First-principles data

InGaZnO₄ (amorphous, low density, 5.53 g/cm³), O atom (neighbours Ga at 1.91 Å (which has 4 O), Zn at 1.99 Å (4 O), Zn at 1.99 Å (4 O), Zn at 2.07 Å (4 O); 2.94 Å from the defect) at an O vacancy (charge +1; the missing O was bonded to 1 In, 1 Ga and 1 Zn; nearest metals Ga at 1.7 Å, Zn at 1.9 Å, In at 2.3 Å, Ga at 2.8 Å and Ga at 3.3 Å); HSE06 on r²SCAN geometries (remark: not checked against measurements; a learned potential made the glass; this form is never the stable one in HSE06); isotropic ¹⁷O hyperfine coupling -39.9 MHz; principal ¹⁷O hyperfine value (smallest in size) -29.6 MHz; principal ¹⁷O hyperfine value (middle in size) -29.7 MHz; principal ¹⁷O hyperfine value (largest in size) -60.4 MHz